Calculations on LiY₃SiSe₇ (P6₃, no. 173) with DFT-HSE06 yield a computed band gap of 2.8 eV. Calculations on Na₂SbAsSe₄ (C2, no. 5) with DFT-HSE06 yield a computed band gap of 0.9 eV.